DFT results

| Compound | Space group | Case | Method | Remark | Result |
|---|---|---|---|---|---|
| amorphous SiO2 with 4.1×10¹⁴ OH/cm² | - | reaction O-[C3H9Si]* + WCl5 → O-WCl4* + [C3H9Si]Cl at a full inhibitor layer of (dimethylamino)trimethylsilane (bound by SiMe3(NMe2) + H* → SiC3H9* + C2H7N; 2.8 per nm²), less one molecule per cell,, 1.45 nm² supercell | r2SCAN+rVV10 | not checked against measurements; one patch of a glass that a learned potential made; the slab has a lower form | ΔE, separated reactants → adsorbed products -0.52 eV; overall reaction energy, separated reactants to separated products -0.17 eV |
| Ir | Fm-3m | N-O pair, with N interstitial and O substituting off-center for Ir,, 108-atom host supercell, solutes separated by 3.11 Å, no host atom adjacent to both, 4 iridium atoms around N and 3 around O | DFT-r2SCAN | - | off-center displacement of O 1.14 Å |
| the aqueous conversion of [TiO(SO4)(H2O)4] (distorted octahedral, singlet, ligand bound by 1 sulfuryl O) to [Ti(SO4)(OH)2(H2O)3] (octahedral, singlet, ligand bound by 1 sulfuryl O) | - | balanced by liquid water; ligand, in any protonation state: sulfate | r2SCAN-D4/SMD//B3LYP-D4 with no outer waters | not checked against measurements | standard Gibbs free energy change at 25 °C -11.2 kJ mol⁻¹ |
| extra H atom at an interstitial site near the amorphous HfO2/amorphous InGaZnO4 interface | - | on the a-HfO2 side, 0.3 Å from interface 1, bonds: 1 O at charge +1, 1 In and 1 Zn at charge -1 | DFT-HSE06 | one site in one model; this method missed its lab check | a_iso (1H, atom with the most spin, q = 0) 1184.5 MHz |
| amorphous In-Zn-O with In:Zn = 1:3 | - | O atom (bonded to 1 In and 3 Zn; 3.84 Å from the defect) at interstitial H (charge -1; as a hydroxyl; nearest metals Zn at 2.2 Å, Zn at 2.4 Å, Zn at 2.4 Å, Zn at 2.4 Å and Zn at 2.4 Å) | DFT-r2SCAN | not checked against measurements; a learned potential made the glass; it may ionize in a larger cell; metals trap two of the electrons, and in HSE06 such forms are almost never as stable as charge +1; without the cell's charged background, about 0.2 eV higher per unit of positive charge; with the core hole its sign may differ | initial-state O 1s core-level shift (CLS) from the mean O binding energy in the defect-free film 0.43 eV; initial-state O 1s core-level binding energy shift relative to the same atom in the defect-free structure 0.01 eV |
| a free-standing (010) film of 6 cation layers cut from polar orthorhombic (Pca21) Hf0.5Zr0.5O2 | - | polar axis c, Hf and Zr in alternate planes, with 1 × (O replaced by 2 Cl) on each face per 27 Å² cell | r2SCAN+rVV10 | not checked against measurements | polar displacement at the film center normalized to the bulk value (along the bulk polar direction) 104 %; size of the in-plane polar shift between the cation and anion sublattices in the middle of the film 0.300 Å; magnitude of the cation off-centring relative to the anions, perpendicular to the surface, at the centre of the film 0.000 Å |
| pristine (101) face of TiO2 in the anatase structure | - | ordered monolayer of the sulfonic acid C4H10O3S (R-SO3H → RSO3* + H*, R = butyl, H* on a surface anion) | BEEF-vdW on rev-vdW-DF2 geometries | not checked against measurements; a small difference, which magnifies errors | differential reaction energy per molecule from 2.58 to 3.45 molecules/nm² (negative = favorable) -1.8 eV; differential reaction energy per molecule from 3.45 to 5.17 molecules/nm² (negative = favorable) -0.2 eV |
| the gas-phase dissociative ionization e⁻ + Ru(allyl)Br → RuBr⁺ + allyl + 2 e⁻ | - | - | CCSD(T)//ωB97X-D3(BJ) | not checked against measurements | thermodynamic energy threshold E_thr at 0 K 11.31 eV |
| hydroxylated wurtzite ZnO(0001), OH_br density = 5.6 nm⁻² (br = bridging) | - | reaction O-H* + Hf(NMe2)4 → O-Hf(NMe2)3* + HNMe2 (first ligand exchange), 1.08 nm² surface cell | transition-state theory on rev-vdW-DF2//r2SCAN+rVV10 | r2SCAN+rVV10 missed its lab check on barriers; the polar slab has an unscreened field | log10 of the surface reaction rate constant in s⁻¹, starting from the adsorbed state, at 100 °C 11.4; log10 of the surface reaction rate constant in s⁻¹, starting from the adsorbed state, at 200 °C 11.6; log10 of the surface reaction rate constant in s⁻¹, starting from the adsorbed state, at 300 °C 11.8; log10 of the surface reaction rate constant in s⁻¹, starting from the adsorbed state, at 400 °C 11.9 |
| amorphous Si3N4 surface with 4.3 NH2 nm⁻² and 4.3 NH nm⁻² | - | (cyclopentadienyl)trimethoxohafnium adsorbed on a full inhibitor layer of acetylacetone (enol) (bound by Hacac + NH2* → C5H7O2* + NH3; 3.4 per nm²), 1.16 nm² slab cell, gas phase at 10 Pa | transition-state theory on optB88-vdW//r2SCAN+rVV10 | not checked against measurements; one patch of a glass that a learned potential made; the slab has a lower form; with estimated vibrations | lg θ_eq for molecular adsorption at 250 °C, with no reactions considered -4.7 |
| amorphous In-Ga-O with In:Ga = 1:5 | - | O atom (bonded to 2 Ga; to 1 In and 2 Ga without the defect; 2.36 Å from the defect) at an O vacancy (charge +2; the missing O was bonded to 3 Ga; nearest metals Ga at 2.0 Å, Ga at 2.2 Å, Ga at 2.3 Å, Ga at 3.2 Å and Ga at 3.9 Å) | HSE06 on r2SCAN geometries | such values missed their lab check; a learned potential made the glass | ¹⁷O NMR quadrupolar coupling parameter C_Q -6.12 MHz |
| HCN adsorbed on the Si-terminated NbSi2(10-12) surface | - | - | RPBE//rev-vdW-DF2 | the same calculation in rev-vdW-DF2 missed its lab check on binding energies | Gibbs adsorption energy within the harmonic approximation at 200 °C and 10 Pa -0.05 eV; Gibbs adsorption energy within the harmonic approximation at 300 °C and 10 Pa 0.21 eV; Gibbs adsorption energy within the harmonic approximation at 400 °C and 10 Pa 0.48 eV |